{"formula": "monoclinic C4H12Cl2PtS2", "sg": "P21/c", "case": "at 1.5 GPa", "xc": "SCAN", "remark": "doubtful", "hole mass (harmonic mean over directions) [m_e]": 6.825}
{"formula": "Ta2V3W", "sg": "R-3m", "xc": "LDA (VWN)", "remark": "doubtful: the average over energy may be far from the value at the Fermi level itself, and can even change the other way", "density of states within about 0.2 eV of the Fermi level [states/eV per atom]": 0.632}
{"formula": "monoclinic NiCu6", "sg": "C2/m", "xc": "HSE12", "calculated band gap [eV]": 0.00}
{"formula": "Ba6SnO8", "sg": "Fm-3m", "case": "+3% biaxial strain in the (001) plane", "xc": "PET-MAD-S 1.6 (machine-learned potential)", "energy relative to the unstrained cell [meV/atom]": 15.84, "mean in-plane stress, positive in tension [GPa]": 3.816}
{"formula": "rhombohedral LiFeHfZrO6", "sg": "R3", "xc": "PET-OMat-S (machine-learned potential)", "elastic constant C44 [GPa]": 56.05, "Poisson's ratio (Hill average)": 0.304, "longitudinal speed of sound in a polycrystal [km/s]": 5.853, "transverse speed of sound in a polycrystal [km/s]": 3.107, "elastic Debye temperature [K]": 455.3}
{"formula": "rhombohedral LaIrH6", "sg": "R-3m", "xc": "r2SCAN", "hole mass (harmonic mean over directions) [m_e]": 0.468, "shear modulus (Hill average) [GPa]": 46.18, "Young's modulus (Hill average) [GPa]": 114.6, "elastic constant C11 [GPa]": 150.4, "elastic constant C12 [GPa]": 40.55, "elastic constant C13 [GPa]": 40.60}
{"formula": "tetragonal iron digermanide", "sg": "I4/mcm", "case": "+3% uniaxial strain along [100], other dimensions held", "xc": "r2SCAN", "mean distance to the nearest neighbour [Å]": 2.531, "shortest distance from Fe to its first shell of neighbours [Å]": 2.454, "longest distance from Fe to its first shell of neighbours [Å]": 2.600}
{"formula": "rhombohedral GaSc7N8", "sg": "R-3m", "xc": "r2SCAN", "hole mass (harmonic mean over directions) [m_e]": 0.555}
{"formula": "orthorhombic Li3NbS2Se2", "sg": "Cmm2", "case": "+0.8% biaxial strain in the (100) plane", "xc": "PBEsol", "remark": "doubtful", "hole mass (harmonic mean over directions) [m_e]": 1.775}
{"formula": "CH2ClI", "sg": "Pna21", "xc": "r2SCAN", "mean electron effective mass [m_e]": 1.37}
{"formula": "monoclinic SbOCl3", "sg": "C2/m", "xc": "HSE06+D3(BJ)", "calculated smallest direct gap [eV]": 2.973}
{"formula": "orthorhombic YWN3", "sg": "Pmc21", "xc": "PBEsol", "median energy of the optical transitions [eV]": 4.865}